First-principles data

Formula & Space group & Method & Wire grid polarizer contrast ratio at 365 nm [dB] & Wire-grid polarizer transmittance at 365 nm [%] \\
\hline
Cu5Pd7La & Imm2, no. 44 & Meep, on r2SCAN & 29.4 & 67 \\